Computed values

* amorphous form of InGaZnO₄, O atom (neighbours Zn at 1.87 Å (which has 4 O), Zn at 1.90 Å (3 O), In at 2.04 Å (6 O); 3.32 Å from the defect) at an O vacancy (charge +1; the missing O was bonded to 2 In and 2 Zn; nearest metals Zn at 1.9 Å, In at 2.1 Å, In at 2.4 Å, Ga at 3.0 Å and Zn at 3.4 Å): HSE06 on r²SCAN geometries (remark: not checked against measurements; a learned potential made the glass; it may ionize in a larger cell; this form is never the stable one in HSE06) isotropic component of the ¹⁷O hyperfine tensor -52.0 MHz, ¹⁷O HFC tensor principal value of least magnitude -44.1 MHz, ¹⁷O hyperfine coupling Ayy (intermediate-magnitude principal value) -44.3 MHz, ¹⁷O hyperfine tensor eigenvalue of greatest magnitude -67.6 MHz
* amorphous indium-gallium oxide (1:5 In:Ga), O atom (neighbours Ga at 1.78 Å (which has 3 O), In at 2.09 Å (6 O), In at 2.19 Å (6 O); 3.19 Å from the defect) at an O vacancy holding one H (charge 0; as H on metal; the missing O was bonded to 1 In and 2 Ga; nearest metals In at 1.9 Å, Ga at 2.0 Å, Ga at 2.3 Å, Ga at 3.2 Å and Ga at 3.6 Å): r²SCAN (remark: not checked against measurements; a learned potential made the glass; this form is never the stable one in HSE06) isotropic component of the ¹⁷O hyperfine tensor -13.8 MHz, ¹⁷O HFC tensor principal value of least magnitude -4.5 MHz, ¹⁷O hyperfine coupling Ayy (intermediate-magnitude principal value) -4.9 MHz, ¹⁷O hyperfine tensor eigenvalue of greatest magnitude -32.0 MHz
* amorphous Ga-Zn oxide (Ga:Zn = 1:5), O atom (neighbours Zn at 1.91 Å (which has 4 O), Zn at 1.92 Å (5 O), Zn at 1.96 Å (4 O), Zn at 2.22 Å (5 O); 2.51 Å from the defect) at interstitial H (charge 0; as H on metal; nearest metals Zn at 1.8 Å, Zn at 1.8 Å, Zn at 2.7 Å, Zn at 2.9 Å and Zn at 2.9 Å): r²SCAN (remark: a learned potential made the glass; this form is never the stable one in HSE06) isotropic component of the ¹⁷O hyperfine tensor -16.0 MHz, ¹⁷O HFC tensor principal value of least magnitude -0.5 MHz, ¹⁷O hyperfine coupling Ayy (intermediate-magnitude principal value) -0.7 MHz, ¹⁷O hyperfine tensor eigenvalue of greatest magnitude -46.9 MHz
* amorphous In-Ga-Zn oxide (In:Ga:Zn = 1:2:1), O atom (neighbours Ga at 1.93 Å (which has 4 O), Ga at 1.96 Å (3 O), Zn at 2.20 Å (5 O), In at 2.29 Å (6 O); 2.67 Å from the defect) at an O vacancy (charge +1; the missing O was bonded to 1 In, 1 Ga and 1 Zn; nearest metals Ga at 1.9 Å, Zn at 2.0 Å, In at 2.9 Å, Ga at 3.1 Å and Ga at 3.2 Å): LAK on r²SCAN geometries (remark: not checked against measurements; a learned potential made the glass; this form is never the stable one in HSE06) isotropic component of the ¹⁷O hyperfine tensor -53.2 MHz, ¹⁷O HFC tensor principal value of least magnitude -40.7 MHz, ¹⁷O hyperfine coupling Ayy (intermediate-magnitude principal value) -40.9 MHz, ¹⁷O hyperfine tensor eigenvalue of greatest magnitude -78.1 MHz